DFT results

## Mg4ZnCd3In4 [P-43m]
hybrid DFT (HSE06) results
E_form: -0.03 eV per atom